First-principles data

With PBEsol with spin–orbit coupling, we obtain for HfTi2N3 (Immm) a (1/ρ)(dρ/dT) at 300 K of 0.42 % per K, a resistivity ρ at T = 77 K of 1.7 micro-ohm cm, a 300 K resistivity of a 8 nm line along the most conductive of the three axes of 22 micro-ohm cm, a current-weighted MFP at 300 K of 4.1 nm, a Drude relaxation time at 300 K of 5.3 fs and a Wiedemann–Franz estimate of κ_e at T = 300 K of 40 W m-1 K-1.
Calculations on BaRh2P2 (I4/mmm) with r2SCAN yield a (1/ρ)(dρ/dT) at 300 K of 0.37 % per K, a resistivity ρ at T = 77 K of 5.3 micro-ohm cm, a 300 K resistivity of a 8 nm line along the most conductive of the three axes of 42 micro-ohm cm, a current-weighted MFP at 300 K of 4.2 nm, a Drude relaxation time at 300 K of 7.5 fs and a Wiedemann–Franz estimate of κ_e at T = 300 K of 20 W m-1 K-1.
Calculations on ThPd2Ge2 (I4/mmm) with r2SCAN yield a (1/ρ)(dρ/dT) at 300 K of 0.35 % per K, a resistivity ρ at T = 77 K of 4.5 micro-ohm cm, a 300 K resistivity of a 8 nm line along the most conductive of the three axes of 22 micro-ohm cm, a current-weighted MFP at 300 K of 6.4 nm, a Drude relaxation time at 300 K of 8.8 fs and a Wiedemann–Franz estimate of κ_e at T = 300 K of 33 W m-1 K-1.
With r2SCAN, we obtain for LaPt2Zn2 (I4/mmm) a (1/ρ)(dρ/dT) at 300 K of 0.34 % per K, a resistivity ρ at T = 77 K of 4.4 micro-ohm cm, a 300 K resistivity of a 8 nm line along the most conductive of the three axes of 30 micro-ohm cm, a current-weighted MFP at 300 K of 7.0 nm, a Drude relaxation time at 300 K of 8.9 fs and a Wiedemann–Franz estimate of κ_e at T = 300 K of 37 W m-1 K-1.
Calculations on beta-molybdenum diboride with r2SCAN yield a (1/ρ)(dρ/dT) at 300 K of 0.46 % per K, a resistivity ρ at T = 77 K of 0.67 micro-ohm cm, a 300 K resistivity of a 8 nm line along the most conductive of the three axes of 12 micro-ohm cm, a current-weighted MFP at 300 K of 9.6 nm, a Drude relaxation time at 300 K of 13 fs and a Wiedemann–Franz estimate of κ_e at T = 300 K of 74 W m-1 K-1.
Calculations on Mo2RhPt (Pmm2) with PBEsol with spin–orbit coupling yield a (1/ρ)(dρ/dT) at 300 K of 0.38 % per K, a resistivity ρ at T = 77 K of 1.3 micro-ohm cm, a 300 K resistivity of a 8 nm line along the most conductive of the three axes of 14 micro-ohm cm, a current-weighted MFP at 300 K of 8.9 nm, a Drude relaxation time at 300 K of 13 fs and a Wiedemann–Franz estimate of κ_e at T = 300 K of 66 W m-1 K-1.
Calculations on NbNi3 (Pmmn) with r2SCAN yield a (1/ρ)(dρ/dT) at 300 K of 0.38 % per K, a resistivity ρ at T = 77 K of 3.0 micro-ohm cm, a 300 K resistivity of a 8 nm line along the most conductive of the three axes of 33 micro-ohm cm, a current-weighted MFP at 300 K of 7.0 nm, a Drude relaxation time at 300 K of 16 fs and a Wiedemann–Franz estimate of κ_e at T = 300 K of 30 W m-1 K-1.
With PBEsol with spin–orbit coupling, we obtain for ThNiIn (P-62m) a (1/ρ)(dρ/dT) at 300 K of 0.34 % per K, a resistivity ρ at T = 77 K of 12 micro-ohm cm, a 300 K resistivity of a 8 nm line along the most conductive of the three axes of 51 micro-ohm cm, a current-weighted MFP at 300 K of 5.2 nm, a Drude relaxation time at 300 K of 11 fs and a Wiedemann–Franz estimate of κ_e at T = 300 K of 12 W m-1 K-1.
Calculations on fluorite-type lutetium dihydride with r2SCAN yield a (1/ρ)(dρ/dT) at 300 K of 0.40 % per K, a resistivity ρ at T = 77 K of 2.3 micro-ohm cm, a 300 K resistivity of a 8 nm line along the most conductive of the three axes of 24 micro-ohm cm, a current-weighted MFP at 300 K of 10 nm, a Drude relaxation time at 300 K of 13 fs and a Wiedemann–Franz estimate of κ_e at T = 300 K of 54 W m-1 K-1.
Calculations on Pd5Cu4 (I4/mmm) with r2SCAN yield a (1/ρ)(dρ/dT) at 300 K of 0.36 % per K, a resistivity ρ at T = 77 K of 0.88 micro-ohm cm, a 300 K resistivity of a 8 nm line along the most conductive of the three axes of 13 micro-ohm cm, a current-weighted MFP at 300 K of 22 nm, a Drude relaxation time at 300 K of 29 fs and a Wiedemann–Franz estimate of κ_e at T = 300 K of 140 W m-1 K-1.
With r2SCAN, we obtain for filled skutterudite SrPt4Ge12 a (1/ρ)(dρ/dT) at 300 K of 0.35 % per K, a resistivity ρ at T = 77 K of 17 micro-ohm cm, a 300 K resistivity of a 8 nm line along the most conductive of the three axes of 110 micro-ohm cm, a current-weighted MFP at 300 K of 2.4 nm, a Drude relaxation time at 300 K of 4.4 fs and a Wiedemann–Franz estimate of κ_e at T = 300 K of 8.0 W m-1 K-1.
With PBEsol with spin–orbit coupling, we obtain for Cu2HfIn (Fm-3m) a (1/ρ)(dρ/dT) at 300 K of 0.35 % per K, a resistivity ρ at T = 77 K of 2.6 micro-ohm cm, a 300 K resistivity of a 8 nm line along the most conductive of the three axes of 24 micro-ohm cm, a current-weighted MFP at 300 K of 9.6 nm, a Drude relaxation time at 300 K of 13 fs and a Wiedemann–Franz estimate of κ_e at T = 300 K of 56 W m-1 K-1.